Calculated properties

Q: What does r2SCAN+rVV10 give for the reaction O-Ta(NtBu)(NEt2)2* + H2O → O-Ta(NtBu)(NEt2)(OH)* + HNEt2 (co-reactant's ligand exchange; following O-H* + Ta(NtBu)(NEt2)3 → O-Ta(NtBu)(NEt2)2* + HNEt2; the grafted Ta is bonded to one O and two OH of the surface) on α-Al2O3(0001) hydroxylated to 15.3 bridging OH/nm² (1.37 nm² cell)?
A: The saddle-point distance R(H···N) of the bond formed in the reaction is 1.28 angstrom, the saddle-point distance R(Ta···O) of the bond formed in the reaction is 2.31 angstrom, the saddle-point distance R(O···H) of the bond broken in the reaction is 1.20 angstrom, the saddle-point distance R(Ta···N) of the bond broken in the reaction is 2.24 angstrom and the lower bound on the magnitude of the unstable-mode frequency at the transition state is 814 cm^-1.

Q: What does HISS give for the Ge dangling bond backed by Si_2Ge, with added Cl, in the interface region of SiO2 on a strain-relaxed Si0.75Ge0.25(001) substrate (0.9 Å into the Si0.75Ge0.25 from interface 1) (remark: one site in one model; shallow levels aren't counted; a lower structure may be missing)?
A: The stable charge state across the Si0.75Ge0.25 band gap is 0.00 e.

Q: What does r2SCAN give for an O atom (neighbours Ga at 1.94 Å (which has 5 O), In at 2.12 Å (6 O), Ga at 2.14 Å (5 O), In at 2.25 Å (5 O); 3.74 Å from the defect) at an O vacancy holding one H (charge +1; as H on metal; the missing O was bonded to 1 In and 2 Ga; nearest metals Ga at 1.8 Å, In at 2.2 Å, Ga at 2.5 Å, Ga at 3.4 Å and Ga at 3.8 Å) in amorphous oxide with a metal composition of In:Ga:Zn = 2:3:1 (remark: such values missed their lab check; a learned potential made the glass; the sign means little, as η is near 1)?
A: The ¹⁷O quadrupole coupling C_Q (eQV_zz/h) is -2.46 MHz and the quadrupolar asymmetry parameter ηQ is 0.97.

Q: What does ωB97M-V//r2SCAN+rVV10 give for the reaction (O)2Hf(NEtMe)2* + H2O → (O)2Hf(NEtMe)(OH)* + HNEtMe (co-reactant's ligand exchange; following O-H* + Hf(NEtMe)4 → O-Hf(NEtMe)3* + HNEtMe and then O-H* + O-Hf(NEtMe)3* → (O)2Hf(NEtMe)2* + HNEtMe; the grafted Hf is bonded to three O of the surface) on hydroxylated m-HfO2(-111) (2.3 terminal OH nm⁻², 2.3 bridging OH nm⁻²) (1.31 nm² cell) (remark: r2SCAN+rVV10 missed its lab check on barriers; the path ends above the lowest product, and the step's own rise may be far lower)?
A: The overall energy barrier including desorption (largest rise from any state to a later one) is 1.54 eV.

Q: What does HSE06 give for Pt substituting for Si in zinc-blende Si0.5Ge0.5 (an ordered alloy, charge +1, spin 1/2, about C3v symmetry, nucleus: Si with 4 Ge at 2.39 to 2.41 Å, 4.02 Å from the atom with the most spin, mean of 3 alike) (remark: sensitive to the k-mesh; the isotropic part lacks core polarization)?
A: The ²⁹Si A-tensor principal component of least magnitude is -18.4 MHz, the intermediate-magnitude principal value of the ²⁹Si hyperfine tensor is -19.2 MHz and the ²⁹Si principal hyperfine coupling constant of largest magnitude is -34.3 MHz.

Task: estimate the ωB97M-V/SMD//B3LYP-D4 with no outer waters result for aqueous [Rh(NH2OH)(H2O)5]³⁺ (octahedral, singlet, ligand bound by 1 amine N, protonated at O on N; ligand, in any protonation state: hydroxylamine).
Answer: HOMO energy level (E_HOMO) -11.964 eV, energy of the lowest unoccupied molecular orbital (which may be diffuse) -0.755 eV, solvation energy from a continuum solvent model -1937.6 kJ/mol and μ about the COM 3.73 D

Q: What does B3LYP-D4/C-PCM give for the intermediate of the Ge(OH)3-OGe(OH)3 + HF reaction (GeO2 cluster model, Ge–O cleavage, in water) (no further explicit waters, etchant at 1 mol/L, associative path; at this point: adduct)?
A: The Ge-O bond distance (bond to the leaving group) is 1.785 angstrom, the d(Ge–F) of the new bond is 1.811 angstrom and the entering group–reaction centre–leaving group bond angle is 95 deg.

Q: What does LAK on r2SCAN geometries give for an O atom (bonded to 2 In and 1 Ga; 2.59 Å from the defect) at an O vacancy (charge +2; the missing O was bonded to 1 In and 2 Ga; nearest metals Ga at 2.1 Å, Ga at 2.3 Å, In at 2.4 Å, Ga at 3.1 Å and Ga at 3.2 Å) in amorphous InGaO_x (In/Ga = 1/5) (remark: such values missed their lab check; a learned potential made the glass; includes a lasting rearrangement of the glass)?
A: The ¹⁷O quadrupole coupling C_Q (eQV_zz/h) is 4.34 MHz.

Task: estimate the optB88-vdW//rev-vdW-DF2 result for 1,3-cyclohexadiene adsorbed on Ir(111) precovered with 5.8 CO per nm² (1.03 nm² cell, chd: 1,3-cyclohexadiene) (remark: the same calculation in rev-vdW-DF2 missed its lab check on clean surfaces; the layer rearranges into a higher form than its reference, and a lower one may exist).
Answer: ΔE_ads (negative for stable adsorption) -1.72 eV and change in adsorbate binding energy from the clean surface (positive = weakened, negative = strengthened) 0.66 eV

Task: estimate the HSE06 ΔSCF on r2SCAN+rVV10 geometries result for a surface Si atom (bonded to 3 O, and to F of the adsorbate; 0.8 Å below the adsorbate-free surface's top heavy atom) beside adsorbed atomic F on α-cristobalite SiO2(101) with 4.9 single silanols per nm² (coverage 0.61 per nm²) (remark: its lab check passed, but had no case like this; at best metastable, as a reacted form is lower; a bond of the surface opens).
Answer: Si 2p3/2 binding energy (referenced to the vacuum level of the adsorbate-free surface, calibrated to one measured line) 109.17 eV and Si 2p3/2 chemical shift referenced to the substrate's own Si 2p3/2 line 0.48 eV

Task: estimate the HISS result for N on O's site in amorphous Ga-Zn oxide (Ga:Zn = 5:1) (Fermi level at the conduction band minimum, against ½N2 and ½O2) (remark: a learned potential made the glass; not checked against measurements, and a related check on crystals missed).
Answer: site-to-site variation (standard deviation) of ΔHf for the defect with charge +1 0.48 eV and site-to-site variation (standard deviation) of ΔHf for the defect with charge -1 0.25 eV

Task: estimate the r2SCAN+rVV10//rev-vdW-DF2 result for CH2NH adspecies on the Al termination of NiAl(100) (remark: the same calculation in rev-vdW-DF2 missed its lab check on binding energies).
Answer: adsorption free energy in the harmonic approximation at 200 °C and 10 Pa -1.72 eV, adsorption free energy in the harmonic approximation at 300 °C and 10 Pa -1.45 eV and adsorption free energy in the harmonic approximation at 400 °C and 10 Pa -1.18 eV